layered hexagonal AlN, (10-10) surface plane, 17.2 Å slab by PBE0@PBE → VBM depth below vacuum 5.74 eV; vs experiment: AlN (P63mc): ionisation energy 9.5 eV (air-exposed epitaxial film, unchanged after sputter and anneal, synchrotron ARUPS)
BaAg2TiSe4 in I222, (001) surface plane, 4.2 Å slab by PBEsol → E_vac − E_CBM 4.05 eV
CSi3 in P3m1, (11-20) surface plane, 10.1 Å slab by LDA → workfunction 4.81 eV
TiZrNTe2, Hf replacing Zr in a sheet, substituted fraction x = 1/7 by PBEsol → a-axis lattice constant 3.361 Å, vertical height h between the lowest and highest atoms 6.363 Å, ⟨d_NN⟩ (dopant site, 3-fold coordination) 2.235 Å, relative change in area per atom -0.016 %